Computed values

Calculations on a neutral aluminum-on-rhodium antisite defect in cubic RhPdCuAl (F4̄3m) (32-atom supercell) with PBEsol yield a density of states within about 0.4 eV of the Fermi energy of 0.317 states/eV per atom.
Calculations on tetragonal Cu₂Si (P4/nmm) with r2SCAN yield a volume of 13 Å³/atom.
With HSE06, we obtain for a (001)-oriented surface of monoclinic Ni₃Si₄ (C2/m) (4.5 Å thick) a calculated Eg of 0.0 eV.
Calculations on a neutral Pd vacancy in Li2PdSb (F-43m) (32-atom cell) with HSE06 yield a density of states within about 0.4 eV of the Fermi energy of 0.281 states/eV per atom.
With SevenNet-l3i5 (machine-learned potential), we obtain for magnesium incorporated on the indium sublattice in tetragonal Ag₅ZnIn (P4/mmm) (substitution level 1/4) a substitution energy E_sub of -0.4 eV.
Calculations on rhombohedral ordered Cd₀.₅Hg₀.₅S₀.₅Te₀.₅ (R3m) with r2SCAN yield a length of lattice vector a of 4.414 angstrom and a length of lattice vector c of 43.20 angstrom.
With r2SCAN+SOC, we obtain for a neutral vacant niobium site (site 4 of 4) in trigonal Nb₂WAlC₂ (P3m1) (48-atom supercell, referenced to the pure elements) a formation energy E_f of 4.1 eV.
With PBEsol, we obtain for Ge substituting for Ga (4-fold site) in Y2Ir4NiGa3 (C222) (1 in 9) a density of states within about 0.4 eV of the Fermi energy of 0.663 states/eV per atom.
Calculations on a neutral vacant tungsten site (site 1 of 2) in trigonal ordered Ta₀.₅Nb₀.₅WSe₄ (P3m1) (36-atom supercell, referenced to the pure elements) with PET-OMAD-S (machine-learned potential) (remark: doubtful: it includes the strain energy of another functional's geometry) yield a formation energy E_f of 4.4 eV.
Calculations on the (100) surface of TlFeSe2 (C2/m) (10.3 Å film) with N12 (remark: not the ground state; doubtful: it includes the strain energy of another functional's geometry) yield a specific surface energy of 0.1 J/m².
With r2SCAN, we obtain for a (112̄0)-oriented surface of trigonal Fe₂Si (P3̄m1) (7.8 Å thick) (remark: doubtful) an electron work function of 4.7 eV.
Calculations on Sb substituting for As (4-fold site) in Ca2Ni4PAs3 (C222) (1 in 9) with vdW-DF2 yield a density of states within about 0.4 eV of the Fermi energy of 0.661 states/eV per atom.
Calculations on Mg substituting for Mn in MnBiO4 (Cmmm) (1 in 4) with PBEsol+DMFT yield a maximum dynamically screened moment of a d shell in the paramagnetic state of 4.354 μB and a largest unscreened (instantaneous) d-shell local moment of 4.431 μB.
Calculations on Fe4Zn3 (I4/mmm) with HSE06 yield a calculated Eg of 0.0 eV.
Calculations on monoclinic ordered Pt₂Ge₀.₂Si₀.₈ (C2/m) with r2SCAN+SOC (remark: doubtful: it includes the strain energy of another functional's geometry) yield a formation energy per atom of -0.7 eV atom⁻¹.
With PBEsol, we obtain for a slab cut parallel to the (001) plane of LaRuIn₄ (~15 Å thick, indexed on the ordered crystal's axes, outermost In replaced by Al) (remark: doubtful: the average over energy may be far from the value at the Fermi level itself, and can even change the other way) a density of states within about 0.2 eV of the Fermi energy of 0.532 states/eV per atom.